Simulation summary

Formula & Symmetry & System & Method & Remark & Result \\
\hline
YHfP2 & R-3m & (11-20) surface, 5.7 Å film & HSE06 & doubtful: it includes the strain energy of another functional's geometry & surface energy 1.67 J/m2 \\
Ag2GeS2Se(100) surface & Cmc21 & d_slab = 11.8 Å & HSE12s & - & electron affinity 4.07 eV \\
Ni3Cu3S8 & R-3m & neutral Ni vacancy, 28-atom cell, from the pure elements & r2SCAN & - & formation energy 3.26 eV \\
Ta2W3C5 & Amm2 & neutral C vacancy (site 3 of 3), 30-atom cell, from the pure elements & BLYP & doubtful: it includes the strain energy of another functional's geometry & formation energy 1.27 eV \\